Computed values

## tetragonal V3Pd2 in I4/mmm, point defect Ti_V (13-fold site), 1 in 15
PET-MAD-S 1.6 (machine-learned potential) results
substitution energy: -0.45 eV

## tetragonal Mg2CdZnS4 in I-42m, point defect Bi_Cd, 1 in 4
PET-OMat-S+D3(BJ) (machine-learned potential) results
substitution energy: 2.08 eV

## trigonal YAgAl in P31m, point defect Ni_Ag (next to 6 Al and 3 Y), 1 in 9
r2SCAN+rVV10 results
substitution energy: -0.68 eV

## tetragonal Sc2AuAg3 in P4mm, point defect Pb_Ag (next to 5 Ag and 5 Sc), 1 in 12
AM05 results
remark: doubtful: it includes the strain energy of another functional's geometry
substitution energy: 0.36 eV

## AgCN4H4 in P-1, Cd substituting for Ag, 1 in 4
r2SCAN+D3(BJ)-ATM results
substitution energy: 0.37 eV

## α-Ti3AlC2, point defect Cl_C, 1 in 16
MACE-MPA-0 (machine-learned potential) results
substitution energy: 1.86 eV

## trigonal YbPdTl in P31m, point defect Zr_Yb, 1 in 9
SOGGA results
substitution energy: 0.89 eV

## monoclinic InGa3N3As in Cm, point defect C_N (next to 3 Ga and 1 In), 1 in 12
r2SCAN results
substitution energy: 1.79 eV